Simulation summary

AlRu in No. 221, vacancy-mediated scandium diffusion, from substitutional Sc on the Ru sublattice plus an Ru vacancy, the most stable pair having Sc on an Al site | optB86b-vdW on r²SCAN geometries (remark: not checked against measurements; an upper bound; activation energies built on it missed their lab check) | 3D migration barrier 2.12 eV | peak energy of the highest impurity–vacancy exchange step, measured from the most strongly bound impurity–vacancy pair 1.62 eV
Pd2Si in P-62m, Fe migration by the interstitial mechanism | RPBE on r²SCAN geometries (remark: not checked against measurements; the whole cell distorts, so it may depend on the cell's size) | 3D migration barrier 1.85 eV | highest saddle-point energy along the Fe diffusion path relative to bulk Fe 2.63 eV
CMo in No. 187, vacancy-mediated tantalum diffusion, occupying the Mo lattice site, associated with a missing Mo atom | RPBE on r²SCAN geometries (remark: not checked against measurements; activation energies built on it missed their lab check) | Em in the (001) plane 2.97 eV | upper limit on the migration energy for diffusion in all three dimensions 3.11 eV | peak energy of the highest impurity–vacancy exchange step, measured from the most strongly bound impurity–vacancy pair 2.53 eV
NbSi2 in No. 180, vacancy-mediated copper diffusion, occupying the Si lattice site, associated with a missing Si atom | r2SCAN meta-GGA (remark: not checked against measurements; activation energies built on it missed their lab check) | Em along [001] 0.78 eV | upper limit on the migration energy for diffusion in all three dimensions 1.02 eV | peak energy of the highest impurity–vacancy exchange step, measured from the most strongly bound impurity–vacancy pair 0.78 eV
W in No. 223, vacancy-mediated osmium diffusion, occupying the W lattice site, associated with a missing W atom | r2SCAN meta-GGA (remark: not checked against measurements) | 3D migration barrier 3.67 eV | peak energy of the highest impurity–vacancy exchange step, measured from the most strongly bound impurity–vacancy pair 3.67 eV | Eb(solute–vacancy), with Eb > 0 for attraction 0.24 eV
Al3Ni2 in No. 164, vacancy-mediated germanium diffusion, occupying the Al lattice site, associated with a missing Al atom | optB86b-vdW on r²SCAN geometries (remark: not checked against measurements; an upper bound; activation energies built on it missed their lab check) | Em in the (001) plane 0.75 eV | upper limit on the migration energy for diffusion in all three dimensions 1.09 eV | peak energy of the highest impurity–vacancy exchange step, measured from the most strongly bound impurity–vacancy pair 0.62 eV
Mo3Si in Pm-3n, K migration by the vacancy mechanism, on Mo's site, paired with a vacancy of Mo | RPBE on r²SCAN geometries (remark: not checked against measurements; activation energies built on it missed their lab check) | Em along [010] 4.08 eV | upper limit on the migration energy for diffusion in all three dimensions 4.58 eV | peak energy of the highest impurity–vacancy exchange step, measured from the most strongly bound impurity–vacancy pair 4.08 eV
diffusion of the interstitial C along the coincidence interface of Al-terminated θ-CuAl2(001) with two sheets of graphene, supercell with 3:20 surface unit cells, rotation angle 15°, in-plane strains in graphene of 3.5% and -0.4% | rev-vdW-DF2 (remark: the same calculation in r2SCAN missed its lab check; an idealized interface) | activation energy for migration along [010] 1.07 eV | activation energy for migration along [-100] 1.07 eV | lowest-direction migration energy relative to bulk 0.28 eV | migration barrier in the easiest direction minus the bulk's, plus the segregation energy 0.44 eV
CHf in No. 225, vacancy-mediated osmium diffusion, occupying the C lattice site, associated with a missing C atom | optB86b-vdW on r²SCAN geometries (remark: not checked against measurements; activation energies built on it missed their lab check) | 3D migration barrier 2.73 eV | peak energy of the highest impurity–vacancy exchange step, measured from the most strongly bound impurity–vacancy pair 0.63 eV
diffusion of the pair of substitutional As and a vacancy on Si sites along the coincidence interface of tetragonal MoSi2(110) with Ta-terminated WC-type TaN(0001), coincidence-site match of 4:9 surface cells, θ = 0.1°, TaN strain 2.8%, 2.5% | r2SCAN meta-GGA (remark: this method missed its lab check; an idealized interface) | activation energy for migration along [-111] 2.19 eV | migration activation energy in-plane, at right angles to [-111] 2.19 eV | lowest-direction migration energy relative to bulk 1.28 eV | migration barrier in the easiest direction minus the bulk's, plus the segregation energy -0.11 eV
RhSi in Pnma, Mg migration by the vacancy mechanism, on Si's site, paired with a vacancy of Si, axes b < a < c | PBEsol on r²SCAN geometries (remark: not checked against measurements; activation energies built on it missed their lab check) | Em along [010] 1.02 eV | upper limit on the migration energy for diffusion in all three dimensions 2.01 eV | peak energy of the highest impurity–vacancy exchange step, measured from the most strongly bound impurity–vacancy pair 0.44 eV
CoSi2 in No. 225, vacancy-mediated nickel diffusion, from substitutional Ni on the Si sublattice plus an Si vacancy, the most stable pair having Ni on an Co site | PBEsol on r²SCAN geometries (remark: not checked against measurements; an upper bound; a lower path may be missing; activation energies built on it missed their lab check) | 3D migration barrier 1.79 eV | peak energy of the highest impurity–vacancy exchange step, measured from the most strongly bound impurity–vacancy pair 1.20 eV
Ti2AlC in P63/mmc, Pd migration by the vacancy mechanism, on Al's site, paired with a vacancy of Al | optB86b-vdW on r²SCAN geometries (remark: not checked against measurements; activation energies built on it missed their lab check) | Em in the (001) plane 0.86 eV | peak energy of the highest impurity–vacancy exchange step, measured from the most strongly bound impurity–vacancy pair 0.18 eV
diffusion of the pair of substitutional Sb and a vacancy on Si sites along the (110) twin boundary in MnP-type NiSi | RPBE (remark: not checked against measurements) | activation energy for migration along [001] 2.02 eV | activation energy for migration along [1-10] 2.02 eV | lowest-direction migration energy relative to bulk 0.64 eV | migration barrier in the easiest direction minus the bulk's, plus the segregation energy -0.16 eV
diffusion of the pair of substitutional Cu and a vacancy on Ti sites along the Σ17 (410)[001] symmetric tilt grain boundary in rock-salt TiN | GGA-PBEsol (remark: not checked against measurements) | activation energy for migration along [001] 3.06 eV | activation energy for migration along [1-40] 3.66 eV | lowest-direction migration energy relative to bulk 0.07 eV | migration barrier in the easiest direction minus the bulk's, plus the segregation energy -1.35 eV
AlSc in No. 221, vacancy-mediated antimony diffusion, occupying the Al lattice site, associated with a missing Al atom | RPBE on r²SCAN geometries (remark: not checked against measurements; the whole cell distorts, so it may depend on the cell's size; an upper bound; activation energies built on it missed their lab check) | 3D migration barrier 2.38 eV | peak energy of the highest impurity–vacancy exchange step, measured from the most strongly bound impurity–vacancy pair 1.85 eV
CZr in No. 225, vacancy-mediated indium diffusion, occupying the C lattice site, associated with a missing C atom | optB86b-vdW on r²SCAN geometries (remark: not checked against measurements; activation energies built on it missed their lab check) | 3D migration barrier 3.43 eV | peak energy of the highest impurity–vacancy exchange step, measured from the most strongly bound impurity–vacancy pair 2.13 eV
Si2Zr in No. 63, vacancy-mediated nickel diffusion, replacing Si, paired with a vacancy on the Si sublattice, axis lengths c < a < b | RPBE on r²SCAN geometries (remark: not checked against measurements; activation energies built on it missed their lab check) | Em along [001] 0.95 eV | upper-bound migration barrier for diffusion in the (010) plane 1.08 eV | upper limit on the migration energy for diffusion in all three dimensions 1.77 eV | peak energy of the highest impurity–vacancy exchange step, measured from the most strongly bound impurity–vacancy pair 0.93 eV
diffusion of the pair of substitutional P and a vacancy on Al sites along the Σ3 (112)[1-10] symmetric tilt grain boundary in L12 Al3Sc | GGA-PBEsol (remark: not checked against measurements) | activation energy for migration along [1-10] 1.40 eV | activation energy for migration along [11-1] 1.67 eV | lowest-direction migration energy relative to bulk 0.26 eV | migration barrier in the easiest direction minus the bulk's, plus the segregation energy -1.16 eV
ferroelectric orthorhombic HfO2, cobalt diffusing interstitially, path: the lowest for long-range travel along one line, charge 0 | r2SCAN meta-GGA (remark: not checked against measurements) | barrier height for migration 1.58 eV | migration volume ΔVm = ∂Em/∂P 4.9 Å^3
Au in No. 225, vacancy-mediated cobalt diffusion, occupying the Au lattice site, associated with a missing Au atom | r2SCAN meta-GGA (remark: not checked against measurements) | 3D migration barrier 0.59 eV | peak energy of the highest impurity–vacancy exchange step, measured from the most strongly bound impurity–vacancy pair 0.59 eV | Eb(solute–vacancy), with Eb > 0 for attraction 0.01 eV
Ta in No. 136, rhodium diffusing interstitially | RPBE on r²SCAN geometries (remark: not checked against measurements; activation energies built on it missed their lab check) | 3D migration barrier 1.21 eV
NiSi2 in No. 225, copper diffusing interstitially | RPBE on r²SCAN geometries (remark: not checked against measurements) | 3D migration barrier 1.20 eV | highest saddle-point energy along the Cu diffusion path relative to bulk Cu 3.22 eV
NbC in Fm-3m, Os migration by the vacancy mechanism, on Nb's site, paired with a vacancy of Nb | r2SCAN meta-GGA (remark: not checked against measurements; activation energies built on it missed their lab check) | 3D migration barrier 4.24 eV | peak energy of the highest impurity–vacancy exchange step, measured from the most strongly bound impurity–vacancy pair 2.95 eV
Ti2N in P42/mnm, Rh migration by the interstitial mechanism | PBEsol on r²SCAN geometries (remark: not checked against measurements) | Em along [001] 0.37 eV | 3D migration barrier 2.39 eV | highest saddle-point energy along the Rh diffusion path relative to bulk Rh 4.03 eV
HfN in No. 225, vacancy-mediated iridium diffusion, occupying the N lattice site, associated with a missing N atom | PBEsol on r²SCAN geometries (remark: not checked against measurements; activation energies built on it missed their lab check) | 3D migration barrier 3.43 eV | peak energy of the highest impurity–vacancy exchange step, measured from the most strongly bound impurity–vacancy pair 2.84 eV
AlIr in No. 221, vacancy-mediated rhodium diffusion, occupying the Al lattice site, associated with a missing Al atom | optB86b-vdW on r²SCAN geometries (remark: not checked against measurements; an upper bound; activation energies built on it missed their lab check) | 3D migration barrier 2.05 eV | peak energy of the highest impurity–vacancy exchange step, measured from the most strongly bound impurity–vacancy pair 1.51 eV
CNTi2 in No. 141, niobium diffusing interstitially, ordered alloy | optB86b-vdW on r²SCAN geometries (remark: not checked against measurements) | Em along [010] 1.77 eV | 3D migration barrier 2.39 eV | highest saddle-point energy along the Nb diffusion path relative to bulk Nb 10.64 eV | energy of the true interstitial relative to the lowest-energy configuration, in which it occupies a host site 1.26 eV | direct interstitial hopping barrier (no intermediate substitutional configuration) 1.14 eV
Ni3Si in No. 221, vacancy-mediated silver diffusion, occupying the Ni lattice site, associated with a missing Ni atom | RPBE on r²SCAN geometries (remark: not checked against measurements; an upper bound; activation energies built on it missed their lab check) | 3D migration barrier 1.09 eV | peak energy of the highest impurity–vacancy exchange step, measured from the most strongly bound impurity–vacancy pair 0.38 eV
Al2Au in No. 225, vacancy-mediated palladium diffusion, occupying the Al lattice site, associated with a missing Al atom | r2SCAN meta-GGA (remark: not checked against measurements; activation energies built on it missed their lab check) | 3D migration barrier 1.25 eV | peak energy of the highest impurity–vacancy exchange step, measured from the most strongly bound impurity–vacancy pair 1.25 eV
rutile GeO2, migration of the S_O–V_O pair, path: the lowest for long-range travel within one plane, charge +2 | HSE06 hybrid DFT (remark: not checked against measurements) | barrier height for migration 2.20 eV
zinc-blende GaAs in F-43m, Cl migration by the interstitial mechanism, path: the lowest for long-range travel, charge -1 | HSE06 hybrid DFT | barrier height for migration 0.86 eV